{"formula": "non-crystalline InGaZnO₄", "case": "Zn atom (bonded to 4 O; 3.32 Å from the defect) at interstitial H (charge -1; as H on metal; nearest metals Zn at 1.7 Å, Zn at 1.7 Å, Zn at 2.6 Å, Zn at 2.8 Å and Zn at 3.3 Å)", "xc": "HSE06 on r²SCAN geometries", "remark": "such values missed their lab check; a learned potential made the glass; usually not the lowest form at this charge; includes a lasting rearrangement of the glass", "⁶⁷Zn quadrupole coupling constant (C_Q) [MHz]": 21.0}
{"formula": "amorphous In-Zn oxide (In:Zn = 1:1)", "case": "Zn atom (bonded to 4 O; to 5 O without the defect; 1.91 Å from the defect) at an O vacancy (charge 0; the missing O was bonded to 1 In and 3 Zn; nearest metals Zn at 1.4 Å, Zn at 1.8 Å, Zn at 1.9 Å, In at 2.3 Å and Zn at 3.0 Å)", "xc": "DFT (r2SCAN)", "remark": "such values missed their lab check; a learned potential made the glass", "⁶⁷Zn quadrupole coupling constant (C_Q) [MHz]": 7.0, "EFG tensor asymmetry": 0.67}
{"formula": "amorphous Ga-Zn oxide (Ga:Zn = 1:1)", "case": "Zn atom (bonded to 4 O; to 5 O without the defect; 3.39 Å from the defect) at an O vacancy holding one H (charge +1; as H on metal; the missing O was bonded to 1 Ga and 3 Zn; nearest metals Zn at 1.7 Å, Zn at 1.8 Å, Zn at 2.6 Å, Ga at 3.2 Å and Ga at 3.2 Å)", "xc": "HSE06 on r²SCAN geometries", "remark": "such values missed their lab check; a learned potential made the glass; includes a lasting rearrangement of the glass; the sign means little, as η is near 1", "⁶⁷Zn quadrupole coupling constant (C_Q) [MHz]": -13.8}
{"formula": "In-Ga-Zn oxide (amorphous, 5:1:3 metal atomic ratio)", "case": "Zn atom (bonded to 5 O; 3.62 Å from the defect) at interstitial H (charge -1; as a hydroxyl; nearest metals In at 2.4 Å, In at 2.6 Å, In at 2.6 Å, Ga at 2.7 Å and In at 3.0 Å)", "xc": "HSE06 on r²SCAN geometries", "remark": "such values missed their lab check; a learned potential made the glass; the structure isn't a minimum in HSE06; it may ionize in a larger cell; metals trap two of the electrons, and in HSE06 such forms are almost never as stable as charge +1", "⁶⁷Zn quadrupole coupling constant (C_Q) [MHz]": 20.0}